| Formula | System | Method | Remark | Calculated mean energy of the Sb p level in the gap (above the valence band edge) [eV] | Calculated bottom of the Sb p level in the gap (above the valence band edge) [eV] | Calculated top of the Sb p level in the gap (above the valence band edge) [eV] | Occupancy f of the Sb-p gap level [%] | Share on Sb of the Sb p level in the gap [%] |
|---|---|---|---|---|---|---|---|---|
| 3C-SiC (F-43m) with Sb on 3.7% of the C sites (1.8×10²¹ cm⁻³) | periodic array of neutral dopants, at the undoped r2SCAN lattice, no spin-orbit coupling | TASK on r2SCAN geometries | not checked against measurements; the valence band edge is ill-defined | 0.37 | -0.09 | 0.78 | 100 | 33 |